{"formula": "non-crystalline HfO2 with 6.7 surface OH groups per square nanometer", "case": "reaction O-H* + ZrCp(NMe2)3 → O-Zr(C5H5)(NMe2)2* + HNMe2 (ZrCp(NMe2)3 = (cyclopentadienyl)tris(dimethylamido)zirconium) at a full inhibitor layer of (dimethylamino)trimethylsilane (bound by SiMe3(NMe2) + H* → SiC3H9* + C2H7N; 2.5 per nm²), 1.19 nm² supercell, gas pressure 10 Pa", "xc": "transition-state theory on optB88-vdW//r²SCAN+rVV10", "remark": "not checked against measurements; a surface atom is drawn up, over an unknown barrier; an unconfirmed saddle; one patch of a glass that a learned potential made; with estimated vibrations", "Arrhenius activation energy of the reaction from the adsorbed state (250 °C) [eV]": 1.98, "log10 of the rate constant of the reaction from the adsorbed state in s⁻¹ (250 °C)": -9.4, "log10 of the reverse rate constant in s⁻¹ (250 °C)": 4.6, "log10 of the reaction probability per collision (250 °C)": -19.0}
{"formula": "distorted bare cubic TaN(100) surface", "case": "MoO2Cl2 adsorbed on a full inhibitor layer of pyridine (bound by pyridine → C5H4N* + ½ H2; 5.2 per nm²), less one molecule per cell,, 1.54 nm² supercell, gas pressure 10 Pa", "xc": "transition-state theory on optB88-vdW//r²SCAN+rVV10", "remark": "not checked against measurements; its electronic state is in doubt; the ideal slab's distortion is peculiar to this cell; with estimated vibrations", "log10 of the equilibrium fractional coverage by the intact molecule, ignoring reactions (400 °C)": 0.0}
{"formula": "clean Ir(111)", "case": "reaction [C4H9S]* + HfCl4 → Cl* + [C4H9S]HfCl3 at a full inhibitor layer of butanethiol (bound by BuSH → C4H9S* + ½ H2; 5.7 per nm²), 1.59 nm² supercell, gas pressure 10 Pa", "xc": "transition-state theory on optB88-vdW//r²SCAN+rVV10", "remark": "not checked against measurements; from a constrained structure, not a true saddle; the top may be a constrained point on the way into the layer; with estimated vibrations", "log10 of the net rate per site in s⁻¹, ignoring competing reactions (150 °C)": -31.9, "log10 of the net rate per site in s⁻¹, ignoring competing reactions (250 °C)": -25.8, "log10 of the net rate per site in s⁻¹, ignoring competing reactions (350 °C)": -21.6}
{"formula": "non-crystalline Al2O3 with 7.2 surface OH groups per square nanometer", "case": "reaction MoCl5 → MoCl4* + Cl* at a full inhibitor layer of pinacolborane (bound by HBpin + H* → BC6H12O2* + H2; 2.7 per nm²), less one molecule per cell,, 1.11 nm² supercell, gas pressure 10 Pa", "xc": "transition-state theory on optB88-vdW//r²SCAN+rVV10", "remark": "not checked against measurements; from a constrained structure, not a true saddle; one patch of a glass that a learned potential made; the product can fall back, so it assumes a further step that takes 1 s; the slab has a lower form; with estimated vibrations", "log10 of the net rate per site in s⁻¹, ignoring competing reactions (250 °C)": -6.4, "log10 of the net rate per site in s⁻¹, ignoring competing reactions (400 °C)": -8.1, "log10 of the net rate per site in s⁻¹, ignoring competing reactions (550 °C)": -9.1}
{"formula": "AlN(0001), with NH2 on three in four of the top Al atoms and NH3 on the rest, carrying the product of N-H* + Mo(NMe2)4 → N-Mo(NMe2)3* + HNMe2", "case": "H2 adsorbed, lateral cell area: 1.00 nm²", "xc": "transition-state theory on optB88-vdW//r²SCAN+rVV10", "remark": "not checked against measurements; its electronic state is in doubt; the polar slab has an unscreened field; the precursor's own reaction is doubtful; the reference surface relaxed to a lower form", "Arrhenius activation energy of molecular desorption (250 °C) [eV]": 0.04, "log10 of the rate constant of molecular desorption in s⁻¹ (150 °C)": 11.9, "log10 of the rate constant of molecular desorption in s⁻¹ (250 °C)": 12.0, "log10 of the rate constant of molecular desorption in s⁻¹ (350 °C)": 12.1, "log10 of the rate constant of molecular desorption in s⁻¹ (450 °C)": 12.1}
{"formula": "amorphous Ta2O5 (4.7 OH/nm²) after O-H* + RuCpEt(CO)2 → O-Ru(C5H5)(CO)2* + C2H6", "case": "reaction Ru(C5H5)(CO)2* + H2 → RuH(CO)2* + CpH, 1.27 nm² supercell, gas pressure 10 Pa", "xc": "transition-state theory on HSE06-D3(BJ)//r²SCAN+rVV10", "remark": "not checked against measurements; a higher saddle may lie on the way; one patch of a glass that a learned potential made; the slab has a lower form", "log10 of the rate constant of the reaction from the adsorbed state in s⁻¹ (250 °C)": -1.9}
{"formula": "clean W(110)", "case": "reaction Hf(MeCp)2Me2 → Hf(MeCp)Me2* + MeCp* (Hf(MeCp)2Me2 = dimethylbis(methylcyclopentadienyl)hafnium) at a full inhibitor layer of acetic acid (bound by AcOH → C2H3O2* + ½ H2; 7.4 per nm²), lateral cell area: 1.48 nm²", "xc": "rev-vdW-DF2//r²SCAN+rVV10", "remark": "not checked against measurements; a surface atom is drawn up, over an unknown barrier; from a constrained structure, not a true saddle; the inhibitors move aside, over an unknown barrier", "transition-state energy (relative to the separated reactants) [eV]": 9.34}
{"formula": "native oxide of molybdenum, modeled as amorphous MoO3 with 4.1 OH per nm²", "case": "reaction O-H* + Ru(tmm)(CO)3 → O-Ru(CO)3(tmm·H)* (Ru(tmm)(CO)3 = tricarbonyl(trimethylenemethane)ruthenium) at a full inhibitor layer of bis(dimethylamino)dimethylsilane (bound by SiMe2(NMe2)2 + H* → SiC4H12N* + C2H7N; 2.0 per nm²), less one molecule per cell,, lateral cell area: 1.46 nm²", "xc": "HSE06-D3(BJ)//r²SCAN+rVV10", "remark": "not checked against measurements; one patch of a glass that a learned potential made", "reaction energy (from the separated reactants to the adsorbed products) [eV]": -1.24}
{"formula": "bare Cu(111)", "case": "tricarbonyl(1,3-cyclohexadiene)ruthenium adsorbed on a full inhibitor layer of acetic acid (bound by AcOH → C2H3O2* + ½ H2; 6.7 per nm²), 1.48 nm² cell, gas at 10 Pa", "xc": "transition-state theory on r²SCAN+rVV10", "remark": "not checked against measurements; with estimated vibrations", "log10 of the equilibrium fractional coverage by the intact molecule, ignoring reactions (250 °C)": -11.0}
{"formula": "w-CoO(0001) with a bridging OH density of 5.7 × 10¹⁴ cm⁻² (Co native oxide model)", "case": "reaction O-H* + HfCl4 → O-HfCl3* + HCl at a full inhibitor layer of 3-hexyne (bound by hexyne + H* → C6H11*; 2.8 per nm²), less one molecule per cell,, lateral cell area: 1.40 nm²", "xc": "r²SCAN+rVV10", "remark": "not checked against measurements", "reaction energy (from the separated reactants to the separated products) [eV]": -1.70}
{"formula": "rutile SnO2(110) with 4.7 nm⁻² terminal OH and 4.7 nm⁻² bridging OH", "case": "reaction O-H* + MoO2Cl2 → O-MoO2Cl* + HCl, lateral cell area: 1.29 nm²", "xc": "ωB97M-V//r²SCAN+rVV10", "remark": "not checked against measurements; sensitive to the slab's thickness", "reaction energy (from the separated reactants to the adsorbed products) [eV]": -0.64, "reaction energy (from the separated reactants to the separated products) [eV]": -0.42, "desorption energy of the gaseous product [eV]": 0.22}
{"formula": "clean Ru(0001)", "case": "reaction [C4H9S]* + SiH(NMe2)3 → NMe2* + [C4H9S]SiH(NMe2)2 (SiH(NMe2)3 = tris(dimethylamino)silane) at a full inhibitor layer of butanethiol (bound by BuSH → C4H9S* + ½ H2; 5.7 per nm²), less one molecule per cell,, lateral cell area: 1.57 nm²", "xc": "rev-vdW-DF2//r²SCAN+rVV10", "remark": "not checked against measurements; from a constrained structure, not a true saddle", "transition-state energy (relative to the separated reactants) [eV]": 4.20, "activation barrier (from the adsorbed state) [eV]": 4.73}
{"formula": "β-Si3N4(0001) with 6.0 OH and 6.0 NH per nm², carrying the product of O-H* + Ru(dmpd)2 → O-Ru(dmpd)* + Hdmpd", "case": "reaction Ru(dmpd)* + H2 → RuH* + Hdmpd, 1.50 nm² cell, gas at 10 Pa", "xc": "transition-state theory on rev-vdW-DF2//r²SCAN+rVV10", "remark": "not checked against measurements; the precursor's own reaction is doubtful; the slab has a lower form", "Arrhenius activation energy of desorption of the gaseous product (250 °C) [eV]": 2.95, "log10 of the rate constant of desorption of the gaseous product in s⁻¹ (250 °C)": -7.6}
{"formula": "bare TiN(100)", "case": "reaction [C4H9S]* + MoO2Br2 → Br* + [C4H9S]MoO2Br at a full inhibitor layer of butanethiol (bound by BuSH → C4H9S* + ½ H2; 5.6 per nm²), 1.78 nm² cell, gas at 10 Pa", "xc": "transition-state theory on r²SCAN+rVV10", "remark": "not checked against measurements; from a constrained structure, not a true saddle; the reference layer relaxed to a lower form; the top may be a constrained point on the way into the layer; with estimated vibrations", "log10 of the prefactor of the reaction from the adsorbed state in s⁻¹ (400 °C)": 11.5, "log10 of the rate constant of the reaction from the adsorbed state in s⁻¹ (400 °C)": -2.6}
{"formula": "Cu2O(100) surface bearing 5.6 bridging OH groups per nm², representing the native oxide of copper", "case": "reaction Ru(cymene)(chd) → C16H21Ru* + H* (by C-H scission, and then H2O leaves to the gas, taking the surface's OH with it; Ru(cymene)(chd) = (1,3-cyclohexadiene)(p-cymene)ruthenium), 1.43 nm² supercell, gas pressure 10 Pa", "xc": "transition-state theory on optB88-vdW//r²SCAN+rVV10", "remark": "r2SCAN+rVV10 missed its lab check on sticking probabilities; a lower path may exist; crowded by its periodic images", "Arrhenius activation energy of the reaction from the adsorbed state (250 °C) [eV]": 1.46, "log10 of the rate constant of the reaction from the adsorbed state in s⁻¹ (250 °C)": -1.6}
{"formula": "bare NiSi(010), in the setting Pnma, whose b is the shortest axis", "case": "reaction Hf(NMe2)4 → C8H23HfN4* + H* (by C-H scission; Hf(NMe2)4 = tetrakis(dimethylamido)hafnium) at a full inhibitor layer of butanethiol (bound by BuSH → C4H9S* + H*; 4.4 per nm²), 1.13 nm² cell, gas at 10 Pa", "xc": "transition-state theory on rev-vdW-DF2//r²SCAN+rVV10", "remark": "not checked against measurements; crowded by its periodic images; the slab has a lower form; with estimated vibrations", "Arrhenius activation energy of the reaction from the adsorbed state (250 °C) [eV]": 2.64, "log10 of the rate constant of the reaction from the adsorbed state in s⁻¹ (250 °C)": -18.5}